Simulation summary

Task: estimate the r2SCAN+U result for SrCo₃O₆ in C2/m.
Answer: theoretical lowest direct bandgap 1.71 eV

Q: What does r2SCAN+rVV10 give for C₁₈H₁₂F₄ in P1̄?
A: The pressure coefficient of the band gap dE_g/dP is -123 meV/GPa, the theoretical derivative of the band gap with respect to ln V is 1.46 eV, the theoretical logarithmic volume derivative of the minimum direct bandgap is 1.12 eV and the bulk modulus −V(∂P/∂V) is 11.8 GPa.